First-principles data

| crystal | case | functional | remark | thermochemical threshold at 0 K [eV] |
|---|---|---|---|---|
| gas-phase ion-pair formation e⁻ + ScCl2(OMe) → ScCl2⁻ + OCH3⁺ (rearranged) + e⁻ | - | CCSD(T)//ωB97X-D3(BJ) | not checked against measurements; spin-contaminated | 10.89 |
| gas-phase dissociative electron attachment e⁻ + AlH2(SiMe3) → AlH2⁻ + SiMe3 | - | B2GP-PLYP-D3(BJ)//ωB97X-D3(BJ) | not checked against measurements | 1.95 |
| dissociative attachment process e + GaH(OH)2 → H + Ga(OH)2⁻ in the gas phase | - | B2GP-PLYP-D3(BJ)//ωB97X-D3(BJ) | not checked against measurements | 1.30 |
| gas-phase dipolar dissociation e⁻ + CuCl(C2H4) → CuCl⁻ + C2H4⁺ + e⁻ | - | B2GP-PLYP-D3(BJ)//ωB97X-D3(BJ) | not checked against measurements | 10.71 |
| dissociative electron attachment to gas-phase WH2F3 yielding F⁻ and WH2F2 | - | r²SCAN-D4//ωB97X-D3(BJ) | not checked against measurements; a ground state's spin is unsure | 1.64 |
| gas-phase dissociative ionization e⁻ + In(Me-amd) → In⁺ + Me-amd + 2 e⁻ | Me-amd: N,N'-dimethylacetamidinato | CCSD(T)//ωB97X-D3(BJ) | not checked against measurements | 9.06 |
| gas-phase ion-pair formation e⁻ + PH(NMe2) → P(NMe2)⁺ + H⁻ + e⁻ | - | B2GP-PLYP-D3(BJ)//ωB97X-D3(BJ) | not checked against measurements | 9.37 |
| the gas-phase dissociative electron attachment e⁻ + IrF3 → IrF2 + F⁻ | - | PBE0-D3(BJ)//ωB97X-D3(BJ) | not checked against measurements | -0.14 |
| dissociative electron attachment to gas-phase WFCl5 yielding Cl⁻ and WFCl4 | - | B2GP-PLYP-D3(BJ)//ωB97X-D3(BJ) | not checked against measurements | -1.11 |
| polar dissociation of an isolated C2H5I molecule to CH2I⁺ and CH3⁻ by electron impact | parent molecule: iodoethane | ωB97M-V//ωB97X-D3(BJ) | not checked against measurements | 12.13 |
| process Cu(OAc)2(g) + e⁻ → Cu(OAc)(g) + OAc⁺(g, rearranged) + 2e⁻ | - | r²SCAN-D4//ωB97X-D3(BJ) | not checked against measurements | 11.85 |
| gas-phase dissociative ionization e⁻ + MoMeF5 → MoMeF4⁺ + F + 2 e⁻ | - | r²SCAN-D4//ωB97X-D3(BJ) | not checked against measurements; a ground state's spin is unsure | 12.61 |
| the gas-phase dissociative ionization e⁻ + Nb(NH2)2 → Nb(NH2) + NH2⁺ + 2 e⁻ | - | CCSD(T)//ωB97X-D3(BJ) | not checked against measurements | 15.21 |
| gas-phase electron-impact dissociative ionization e + BCl3(NH3) → BCl3⁺ + NH3 + 2e | - | B2GP-PLYP-D3(BJ)//ωB97X-D3(BJ) | not checked against measurements | 12.37 |
| electron-impact cracking of SiF2I2 gas to SiF2I⁺ + I + 2e⁻ | - | PBE0-D3(BJ)//ωB97X-D3(BJ) | not checked against measurements | 11.37 |
| dissociative ionization of gaseous Sn(SH) to Sn + SH⁺ + 2 e⁻ by electron impact | - | ωB97M-V//ωB97X-D3(BJ) | not checked against measurements; an atom's spin-orbit lowering may be too small | 13.36 |
| dissociative (e,2e) reaction of gas-phase SbH2(NH2) leading to neutral SbH(NH2) and the H⁺ ion | - | PBE0-D3(BJ)//ωB97X-D3(BJ) | not checked against measurements | 16.23 |
| gas-phase ion-pair formation e⁻ + Te(SiMe3)F → TeF⁻ + SiMe3⁺ + e⁻ | - | ωB97M-V//ωB97X-D3(BJ) | not checked against measurements | 6.81 |
| gas-phase ion-pair formation e⁻ + Al(NEtMe)3 → Al(NEtMe)2⁻ + NEtMe⁺ (rearranged) + e⁻ | - | B2GP-PLYP-D3(BJ)//ωB97X-D3(BJ) | not checked against measurements | 8.01 |
| gas-phase dissociative electron attachment e⁻ + AlCl(OMe) → Al(OMe) + Cl⁻ | - | PBE0-D3(BJ)//ωB97X-D3(BJ) | not checked against measurements | -0.45 |
| the gas-phase dissociative ionization e⁻ + PtI3 → PtI2 + I⁺ + 2 e⁻ | - | r²SCAN-D4//ωB97X-D3(BJ) | not checked against measurements; includes a large, rough spin-orbit shift | 11.81 |
| the gas-phase dissociative electron attachment e⁻ + Ir(MeCp)(CO)2 → Ir(MeCp)(CO)⁻ + CO | - | r²SCAN-D4//ωB97X-D3(BJ) | not checked against measurements | 1.54 |
| the gas-phase ion-pair formation e⁻ + PH2(NMe2) → PH2⁻ + NMe2⁺ + e⁻ | - | r²SCAN-D4//ωB97X-D3(BJ) | not checked against measurements; a ground state's spin is unsure; the ion is taken intact, though it has a lower isomer | 9.96 |
| electron-impact cracking of CF3CH2I gas to CF3CHI⁺ + H + 2e⁻ | parent molecule: 1,1,1-trifluoro-2-iodoethane | B2GP-PLYP-D3(BJ)//ωB97X-D3(BJ) | this method's mean absolute error is over its lab check's limit | 13.00 |
| the gas-phase dissociative ionization e⁻ + SeF6 → SeF5⁺ + F + 2 e⁻ | - | ωB97M-V//ωB97X-D3(BJ) | not checked against measurements | 14.46 |
| the gas-phase dissociative ionization e⁻ + GeMe3Br → GeMe2Br + CH3⁺ + 2 e⁻ | - | CCSD(T)//ωB97X-D3(BJ) | not checked against measurements | 13.25 |
| gas-phase dissociative ionization e⁻ + PtMe → Pt + CH3⁺ + 2 e⁻ | - | ωB97M-V//ωB97X-D3(BJ) | not checked against measurements; a ground state's spin is unsure | 12.68 |
| the gas-phase dissociative electron attachment e⁻ + C3F6 → CF2CFCF2 + F⁻ | parent molecule: hexafluoropropene | PBE0-D3(BJ)//ωB97X-D3(BJ) | not checked against measurements | 1.58 |
| the gas-phase dissociative ionization e⁻ + ZrCl4(PH3) → ZrCl4⁺ + PH3 + 2 e⁻ | - | ωB97M-V//ωB97X-D3(BJ) | not checked against measurements | 11.67 |
| gas-phase electron-impact dissociative ionization e + RuH(CO)2 → RuH(CO)⁺ + CO + 2e | - | CCSD(T)//ωB97X-D3(BJ) | not checked against measurements | 9.63 |
| electron-impact ion-pair formation from gas-phase SF5Br giving SF5⁺ and Br⁻ | - | B2GP-PLYP-D3(BJ)//ωB97X-D3(BJ) | not checked against measurements | 8.23 |
| electron-impact ion-pair formation from gas-phase OsO2Cl2 giving OsOCl2⁺ and O⁻ | - | ωB97M-V//ωB97X-D3(BJ) | not checked against measurements | 12.27 |